Computed values

At the level of a mean-field microkinetic model on RPBE//rev-vdW-DF2 (worse than guessing on published processes), Ir thermal ALD on Ir(211) with Ir(CH₂CHCH₂)(CO)₃ as the precursor and CH₃OH as the co-reactant (doses: 10 Pa for 2 s then 100 Pa for 10 s, with 5 s purges) (remark: this model missed its lab check; every site acts as a step edge in the model; the precursor already loosens a ligand as it lands; the model has no sink for the precursor's carbon, so any that stays limits growth; self-limited growth, with solid C favoured; not yet steady; growth that counts as self-limited may still rise with the dose) shows a net areal density of Ir atoms added per cycle at 100 °C of 3.0 atoms/nm².